Crystal & System & Functional & Remark & Initial-state ΔBE(O 1s) vs. the O mean in the defect-free film [eV] & O 1s binding energy shift in the initial-state approximation, relative to the same atom without the defect [eV] \\
\hline
amorphous In-Ga-Zn oxide (In:Ga:Zn = 1:3:6) & O atom (bonded to 1 Ga and 2 Zn; to 1 Ga and 3 Zn without the defect; 3.02 Å from the defect) at an O vacancy holding one H (charge +1; as H on metal; the missing O was bonded to 4 Zn; nearest metals Zn at 2.0 Å, Zn at 2.0 Å, Zn at 2.9 Å, Zn at 2.9 Å and Zn at 3.3 Å) & DFT-r2SCAN & not checked against measurements; a learned potential made the glass; without the cell's charged background, about 0.2 eV higher per unit of positive charge; with the core hole its sign may differ & 0.49 & -0.24 \\
amorphous Ga-Zn-O with Ga:Zn = 2:1 & O atom (bonded to 3 Ga; 3.03 Å from the defect) at an O vacancy holding two H (charge +2; as one H on metal and a hydroxyl; the missing O was bonded to 2 Ga and 1 Zn; nearest metals Ga at 1.8 Å, Ga at 1.9 Å, Zn at 3.2 Å, Ga at 3.4 Å and Ga at 3.5 Å) & DFT-r2SCAN & not checked against measurements; a learned potential made the glass; without the cell's charged background, about 0.2 eV higher per unit of positive charge; with the core hole its sign may differ & 0.17 & 0.20 \\